Simulation summary

1. reaction CH3OH* → CH3* + OH* on Rh(211) precovered with 1.7 hfac per nm², 1.78 nm² cell, hfac: hexafluoroacetylacetonate: rev-vdW-DF2 (remark: not checked against measurements; the layer has a lower arrangement that the search missed; the search may have missed a lower arrangement of the layer) ΔE of reaction with adsorbates at infinite separation -0.59 eV
2. AlH(CH3)Cl* dissociating to AlHCl* + CH3* on Al/Cu-terminated η2 CuAl(001) in the b < c < a axis convention: RPBE//rev-vdW-DF2 (remark: this method puts whole depositions too far uphill) ΔE of reaction with adsorbates at infinite separation 0.07 eV
3. Ge(001)-(2×1), bare except at the reaction site, reaction SiH2Cl* → SiHCl* + H* (decomposition of an adsorbed fragment; the group's H moves to a surface Ge atom that is two bonds from its site, and its Si atom bonds to a surface Ge atom that is two bonds from its site) at the two atoms of one dimer (Ge-SiH2Cl and Sn-Cl), slab model with a 2.56 nm² lateral cell: r²SCAN+rVV10 (remark: not checked against measurements; a state with two lone dangling bonds may have a lower, spin-polarized form; the reference surface relaxed to a lower form) reaction energy 0.22 eV
4. Al(CH3CH(CH2)CH3)2(ad) → Al(CH3CH(CH2)CH3)(ad) + CH3CH(CH2)CH3(ad) on RuAl(110) (Al/Ru-terminated): rev-vdW-DF2 (remark: this method puts whole depositions too far uphill) ΔE of reaction with adsorbates at infinite separation -0.33 eV
5. the reaction SiHCl2* → SiCl2* + H* on Si-terminated HfSi(210) (axes b < c < a): r²SCAN+rVV10//rev-vdW-DF2 (remark: not checked against measurements) ΔE of reaction with adsorbates at infinite separation 0.26 eV
6. adsorbate-free Cu(111), reaction AlMe2* → AlMe* + Me* (further dissociation; following AlMe3 → AlMe2* + Me*; the grafted Al is bonded to three Cu of the surface), slab model with a 0.88 nm² lateral cell: rev-vdW-DF2//r²SCAN+rVV10 (remark: not checked against measurements) reaction energy 0.32 eV
7. reaction Al(C2H5)(Cp)* → Al(Cp)* + C2H5* on Al-terminated D023-ZrAl3(110): optB88-vdW//rev-vdW-DF2 (remark: this method puts whole depositions too far uphill) ΔE of reaction with adsorbates at infinite separation -0.08 eV
8. amorphous Hf2Si2O5N2, reaction Si-N + HCl → Si-Cl + H-N of one molecule with one Si-N bond, at one 1.72 Å bond picked as typical, with the attacked Si bonded to 2 O and 2 N, and the leaving N to 3 Si at angles of 109° and 128° to the bond: PBE0-D3(BJ) on r²SCAN+rVV10 geometries (remark: the same calculation in r2SCAN+rVV10 missed its lab check on reaction energies; a learned potential made the glass; other bonds change too; the search is unsure in glasses with a metal; the attacked bond doesn't fully break) reaction energy relative to the gas-phase molecule and the pristine glass (negative = exothermic) 0.60 eV
9. cleavage of AlH(CH3)2Cl* into Al(CH3)2Cl* and H* on the Al/Cu-terminated (101) surface of θ-phase CuAl2: optB88-vdW//rev-vdW-DF2 (remark: this method puts whole depositions too far uphill; a bond is so stretched that an adsorbate may be little more than its pieces) ΔE of reaction with adsorbates at infinite separation -0.20 eV
10. acetylacetonate ligand loss from Al(C2H5)2(acac)* on Al-terminated Ni2Al3(10-11), leaving Al(C2H5)2* and acac* on the surface, acac: acetylacetonate: rev-vdW-DF2 (remark: this method puts whole depositions too far uphill) ΔE of reaction with adsorbates at infinite separation 0.44 eV
11. Si3H8(a) → SiH3SiHSiH3(a) + H(a) on Si-terminated TaSi2(10-12) predosed to a coverage of 7.9 Br atoms/nm², slab area 1.53 × 10⁻¹⁴ cm² per cell: rev-vdW-DF2 (remark: not checked against measurements; the surface itself rearranges; an adsorbed state may be short-lived; it may split as it lands; the layer has a lower arrangement that the search missed; may include a further rebuilding of the surface) ΔE of reaction with adsorbates at infinite separation 0.56 eV
12. amorphous phase of Ta2O5, reaction Ta-O + HBr → Ta-Br + H-O of one molecule with one Ta-O bond, one site chosen for a low-lying TS, d(Ta–O) = 1.89 Å, ∠Ta–O–Ta = 160°, 5 O on the attacked Ta, 2 Ta on the leaving O: rev-vdW-DF2 on r²SCAN+rVV10 geometries (remark: the same calculation in r2SCAN+rVV10 missed its lab check on reaction energies; a learned potential made the glass; the search is unsure in glasses with a metal; the molecule splits at another bond first; the attacked bond doesn't fully break) reaction energy relative to the gas-phase molecule and the pristine glass (negative = exothermic) 0.39 eV